DFT results

HfZr2Co3 [P-3m1] | GGA-PBEsol (remark: doubtful: two programs disagree under PBEsol) | mean density of states in a window of roughly ±0.4 eV centred on EF 0.982 states/eV per atom | maximum site-projected spin moment 0.690 μ_B
Ag₂In₂Te₃S [C2] | GGA-PBEsol | heat of formation -0.3 eV/atom
BeCdHgTe₃ [Cm], (010) face, 8.7 Å film | r2SCAN meta-GGA | ionization potential 5.4 eV
ScHfZrAl₃ [Imm2] | r2SCAN+SOC | mean density of states in a window of roughly ±0.4 eV centred on EF 0.696 states/eV per atom
Ca₃Pd₄Al₄ [I4̄2m], Zn(Pd), 1 in 12 | r2SCAN+rVV10 | mean density of states in a window of roughly ±0.4 eV centred on EF 0.434 states/eV per atom
K₂Li₂RhO₄ [C2/m] | optB88-vdW | calculated largest energy gap near the Fermi level 1.112 eV | calculated E_LUMO − E_HOMO 0.000 eV
Zr₂CoNi₃Ge₃ [Amm2] | HSE12s | calculated band gap 0.0 eV
Hf₃S₄SeTe [Cm] | vdW-DF3-opt2 | heat of formation -1.5 eV/atom
FeIn₂Se₄ [I4̄2m], (101) face, 15.4 Å film | r2SCAN+rVV10 | maximum site-projected spin moment 3.435 μ_B
Co3PdPtNi3 [Fmmm] | GGA-PBEsol | heat of formation 0.0 eV/atom
PdP2S6 [C2], sheet, 2 layers | r2SCAN+D3(BJ) | cleavage energy Ecl 0.3 J/m²
LaAg₄Al₂ [I4/mmm] | HSE06 hybrid DFT (remark: doubtful: it includes the strain energy of another functional's geometry) | heat of formation -0.3 eV/atom
K₄Na₂AsBi [P6̄m2], Sn(Bi), 1 in 4 | PET-OMat-S (machine-learned potential) | ΔE_sub 1.2 eV
SnGe₂Si₄ [C2] | r2SCAN meta-GGA | calculated largest energy gap near the Fermi level 0.235 eV | calculated E_LUMO − E_HOMO 0.235 eV
CsPbI₃ [Cmcm] | r2SCAN meta-GGA | calculated smallest valence-to-conduction band gap at the same k-point 2.807 eV
Ta5Mo2, (001) film, about 14 Å thick ({310} on the underlying cubic axes) | r2SCAN meta-GGA | vacuum work function 3.7 eV
MnCo₂In [Fm3̄m] | PBEsol+DMFT | highest long-lived on-site d-electron moment in the paramagnetic (PM) phase 3.469 μ_B | max. d-shell μ_inst 3.644 μ_B
V₆FeIr [Pm3̄] | r2SCAN meta-GGA | cell parameter a 4.691 Å | ρ 8.909 g/cm³ | average nearest-neighbor distance ⟨dNN⟩ 2.379 Å | avg. distance from V to its 14 NNs 2.726 Å
Y₂Sc₃ [I4/mmm], (110) face, 4.8 Å film | GGA-PBEsol | calculated band gap 0.0 eV
InGa₂AlP₄ [Pm], Zn(In), 1 in 4 | rev-vdW-DF2 (remark: doubtful: it includes the strain energy of another functional's geometry) | ΔE_sub 0.3 eV
Ga₅NAs₄ [Imm2], (100) face, 3.8 Å film | HSE06 hybrid DFT | EA 3.4 eV
Au₃InSbBi [P2₁/m], (010) face, 6.1 Å film | HSE06 hybrid DFT | calculated band gap 0.0 eV
PdSnS [Pca2₁], (010) face, 18.3 Å film | HSE06 hybrid DFT | calculated band gap 0.0 eV
TiTa₂Mo [Immm], Sn(Ta), 1 in 18 | r2SCAN meta-GGA | ΔE_sub -0.2 eV